At the r2SCAN level, the (010) surface of Ga3AlO6 (P-1) (ending in 2 O over GaAlO2) shows a γ_surf of 0.76 J m-2. At the r2SCAN level, the (001) facet of GaPdY2 (No. 11) (Y-terminated, with Pd beneath) shows a γ_surf of 1.33 J m-2.